Q: What does r2SCAN+U give for the cesium uranium bromide Cs2UBr6 in Fm-3m, cubic?
A: The phonon free energy at 50 K is 11 meV/atom, the phonon free energy at 100 K is -1 meV/atom, the phonon free energy at 200 K is -42 meV/atom, the phonon free energy at 298 K is -94 meV/atom, the phonon free energy at 600 K is -298 meV/atom and the phonon free energy at 1000 K is -629 meV/atom.

Q: What does r2SCAN+U give for SrFe2(P2O7)2 in P-1, triclinic?
A: The phonon free energy at 50 K is 93 meV/atom, the phonon free energy at 100 K is 91 meV/atom, the phonon free energy at 200 K is 84 meV/atom, the phonon free energy at 298 K is 70 meV/atom, the phonon free energy at 600 K is -4 meV/atom and the phonon free energy at 1000 K is -152 meV/atom.

Q: What does r2SCAN+rVV10 give for TiGeTe6 in C2/m, monoclinic?
A: The phonon free energy at 50 K is 21 meV/atom, the phonon free energy at 100 K is 14 meV/atom, the phonon free energy at 200 K is -13 meV/atom, the phonon free energy at 298 K is -52 meV/atom, the phonon free energy at 600 K is -214 meV/atom and the phonon free energy at 1000 K is -490 meV/atom.

Q: What does r2SCAN give for zircon-type ScPO4 in I41/amd, tetragonal?
A: The phonon free energy at 50 K is 94 meV/atom, the phonon free energy at 100 K is 93 meV/atom, the phonon free energy at 200 K is 88 meV/atom, the phonon free energy at 298 K is 77 meV/atom, the phonon free energy at 600 K is 11 meV/atom and the phonon free energy at 1000 K is -127 meV/atom.

Q: What does r2SCAN give for the strontium silver platinum oxide Sr3AgPtO6 in R-3c, rhombohedral?
A: The phonon free energy at 50 K is 49 meV/atom, the phonon free energy at 100 K is 46 meV/atom, the phonon free energy at 200 K is 32 meV/atom, the phonon free energy at 298 K is 9 meV/atom, the phonon free energy at 600 K is -100 meV/atom and the phonon free energy at 1000 K is -303 meV/atom.

Task: estimate the r2SCAN result for La3NiGaS7 in P63.
Answer: phonon free energy at 50 K 34 meV/atom, phonon free energy at 100 K 31 meV/atom, phonon free energy at 200 K 13 meV/atom, phonon free energy at 298 K -15 meV/atom, phonon free energy at 600 K -144 meV/atom and phonon free energy at 1000 K -374 meV/atom

Task: estimate the r2SCAN+rVV10 result for InTeI in P21/c, monoclinic.
Answer: phonon free energy at 50 K 15 meV/atom, phonon free energy at 100 K 5 meV/atom, phonon free energy at 200 K -30 meV/atom, phonon free energy at 298 K -77 meV/atom, phonon free energy at 600 K -264 meV/atom and phonon free energy at 1000 K -573 meV/atom

Q: What does r2SCAN give for the magnesium titanium nitride MgTiN2 in Pnma, orthorhombic?
A: The phonon free energy at 50 K is 79 meV/atom, the phonon free energy at 100 K is 79 meV/atom, the phonon free energy at 200 K is 74 meV/atom, the phonon free energy at 298 K is 63 meV/atom, the phonon free energy at 600 K is -5 meV/atom and the phonon free energy at 1000 K is -148 meV/atom.